CoRu3B6 (P3m1)
functional: PBEsol
atomic volume: 8.9 Å^3/atom

FeAlN2 (P-4m2)
functional: r2SCAN
atomic volume: 10.8 Å^3/atom

Si2As2Te5 (P-3m1)
functional: r2SCAN+D4
atomic volume: 26.4 Å^3/atom

Re2Os (P63/mmc)
functional: r2SCAN+rVV10
atomic volume: 14.4 Å^3/atom

TiMn3As4 (P63/mmc)
functional: r2SCAN
atomic volume: 17.2 Å^3/atom

GaSCl (P3m1)
functional: r2SCAN+rVV10
atomic volume: 23.3 Å^3/atom

MgBe3Te4 (Pmn21)
functional: r2SCAN+rVV10
atomic volume: 25.0 Å^3/atom

Lu3MgCu4Sn4 (P-43m)
functional: r2SCAN
atomic volume: 21.0 Å^3/atom

Ti3TaFe2NiIrAs4 (P2)
functional: r2SCAN
atomic volume: 15.3 Å^3/atom

Ge3O3N2 (Pbam)
functional: r2SCAN
atomic volume: 11.4 Å^3/atom

TiAgAu3 (Cm)
functional: LDA
atomic volume: 16.0 Å^3/atom

YAl7N8 (P3m1)
functional: r2SCAN
atomic volume: 11.3 Å^3/atom

TiSn7O16 (Immm)
functional: r2SCAN
atomic volume: 11.9 Å^3/atom

SrLaO2(O2) (Cm)
functional: r2SCAN
atomic volume: 16.6 Å^3/atom

Y2H3Te (P-3m1)
functional: r2SCAN
atomic volume: 15.4 Å^3/atom

LaMg2TaN4 (I-42m)
functional: r2SCAN
atomic volume: 14.0 Å^3/atom